Calculated properties

Task: estimate the mTASK result for the (11-20) facet of AlGeO3 in P-31m (t_film = 9.7 Å).
Answer: electron affinity 3.9 eV

Q: What does r2SCAN give for perovskite rubidium manganese fluoride (remark: not the ground state)?
A: The magnetic moment is 1.0 μB per atom.

Task: estimate the PET-OMat-S+D3(BJ) (machine-learned potential) result for C7NH3S in P1.
Answer: heat of formation 0.0 eV/atom

Task: estimate the SCAN+rVV10 result for CaMgYZn in P4mm (remark: doubtful: it includes the strain energy of another functional's geometry).
Answer: heat of formation -0.2 eV/atom

Task: estimate the ωB97X result for S substituting for O in Ba2LaRuO6 in R-3 (1 in 18) (remark: not the ground state).
Answer: calculated maximum gap around the Fermi energy 6.608 eV, calculated gap between the highest occupied and lowest unoccupied levels 6.608 eV, net μ_spin per cell 9 μ_B and largest atomic spin magnetic moment 2.275 μ_B

Task: estimate the HSE06 result for lithium substituting for copper (site 3 of 4) in ordered Mg0.75Zn0.25Cu2 in Cm (1 out of 24) (remark: doubtful: it includes the strain energy of another functional's geometry).
Answer: energy of substitution 0.2 eV

Q: What does HISS+SOC give for NiAs-type zirconium monotelluride in P6_3/mmc?
A: The electronic DOS in a window of about ±0.4 eV centered on the Fermi energy is 0.291 states/eV per atom.

Q: What does PBEsol give for MgPb7Se8 in C2/m?
A: The G_VRH is 28.46 GPa, the E_Hill is 72.52 GPa and the polycrystalline Poisson's ratio ν (Hill average) is 0.274.

Q: What does HSE06 give for the (100) facet of Sr2MgRhO6 in I4/m (t_film = 5.5 Å) (remark: not the ground state; doubtful: it includes the strain energy of another functional's geometry)?
A: The surface formation energy is 1.1 J m-2.

Q: What does LDA give for ZnCdV2O7 in C2?
A: The calculated band gap Eg is 2.3 eV.

Q: What does optPBE-vdW give for Mn2FeAs in F-43m?
A: The magnetic moment is 0.8 μB per atom.

Q: What does r2SCAN+D3(BJ)-ATM give for a sheet of NbOBr2 in C2 (1 layer)?
A: The electron affinity is 4.8 eV.